First-principles data

r2SCAN meta-GGA run on La3Pd3Ge (Imm2) finished: mass per unit volume = 7.73 g/cm³, formation energy ΔE_cp relative to the most competing phases = 37 meV/atom, cohesive energy = 4.88 eV/atom, total density of states (TDOS) at E_F = 0.53 per eV per atom
r2SCAN+U run on Ta4Mn3Ba8O24 (P-3m1) finished: maximum atomic magnetic moment μ_max = 2.70 μ_B, magnetization = 0.00 T, energy gain of the FM state over the most stable alternative spin configuration = -3 meV per magnetic atom
r2SCAN meta-GGA run on magnetoplumbite-type Al12SrO19(10-10) surface finished: VBM depth below vacuum = 5.65 eV
r2SCAN meta-GGA run on FeCoIrPt (P42/mmc) finished: elastic shear modulus = 117 GPa, elastic modulus (E) = 301 GPa
the learned potential PET-MAD, at its own relaxed structure and not DFT's run on WSe (R-3m) finished: V_0 (MLIP-relaxed structure) = 19.81 Å³/atom, formation energy ΔE_f with structures relaxed and evaluated by a machine-learned interatomic potential = -0.045 eV/atom, machine-learned force field energy above the hull of competing phases at MLFF-optimised geometries = 422 meV/atom
HSE06 fit to orders run on CsCr2OsO6 (P6322), transition: Néel finished: mean-field Néel temperature T_N from HSE06 energy mapping = 156 K, Curie-Weiss temperature from HSE06 energy mapping = -173 K, HSE06 spin-wave bandwidth from exchange constants fitted to magnetic orderings = 34 meV
r2SCAN meta-GGA run on V2TiN3 (P-3m1) finished: elastic shear modulus = 187 GPa, elastic modulus (E) = 456 GPa
r2SCAN meta-GGA run on Cr3TiEuAs5 (P6_3/mmc) finished: mean atomic volume = 18.6 Å³/atom
r2SCAN meta-GGA run on Cu2FeHf (P1) (remark: the magnetic order is undecided) finished: magnetic moment per atom = 0.46 μB per atom
r2SCAN meta-GGA run on Y2WN4 (Pc) finished: magnetic moment per atom = 0.00 μB per atom
r2SCAN meta-GGA run on Rb3LiO8 (I4/mmm) finished: formation enthalpy = -0.93 eV/atom
r2SCAN meta-GGA run on Cr3GeC(130) surface (Cmcm) finished: work function Φ = 4.62 eV